Computed values

## Pb2YTaF12 (C222)
DFT (LDA) results
remark: doubtful
reciprocal of the direction-averaged inverse hole effective mass: 1.797 m_e

## SnGeS2 (Cm)
rSCAN results
remark: doubtful: it relaxed to a cell whose proportions differ from the given one's by over 8%
reciprocal of the direction-averaged inverse hole effective mass: 0.179 m_e

## HfSnGe4Si2O16 (C2/m), +4.5% shear strain between [001] and [010]
mBJ results
reciprocal of the direction-averaged inverse hole effective mass: 1.792 m_e

## GaS (gallium monosulfide), ultrathin sheet
DFT-PBE results
remark: doubtful
reciprocal of the direction-averaged inverse hole effective mass: 2.741 m_e

## ScGaAl2N4 (P-42m)
DFT-PBEsol results
reciprocal of the direction-averaged inverse hole effective mass: 2.802 m_e
arithmetic mean of the Voigt and Reuss shear moduli: 76.93 GPa
aggregate Young's modulus Y (VRH): 202.1 GPa
c11: 238.5 GPa
c12: 148.2 GPa

## YIn2Al2N5 (Cm), +2% uniaxial strain along [010]
RPBE results
remark: doubtful
reciprocal of the direction-averaged inverse hole effective mass: 2.611 m_e

## ordered AlP0.75As0.25 (Amm2), +2.4% uniaxial strain along [010], other dimensions held
DFT (LDA) results
reciprocal of the direction-averaged inverse hole effective mass: 0.302 m_e

## BaAl2HfO6 (I-42m)
mBJ results
reciprocal of the direction-averaged inverse hole effective mass: 1.240 m_e

## Cd4Be3SeTe6 (R3m)
DFT-PBE results
reciprocal of the direction-averaged inverse hole effective mass: 0.291 m_e

## CsYCdSe3 (Cmcm)
DFT-r2SCAN results
reciprocal of the direction-averaged inverse hole effective mass: 0.522 m_e

## perovskite potassium zinc trifluoride, -0.75% uniaxial strain along [001]
DFT-PBEsol results
remark: doubtful
reciprocal of the direction-averaged inverse hole effective mass: 1.113 m_e
longitudinal stress in uniaxial tension (+) or compression (−): -0.912 GPa

## Pb3S2Se (P-3m1)
LAK results
remark: doubtful
reciprocal of the direction-averaged inverse hole effective mass: 0.170 m_e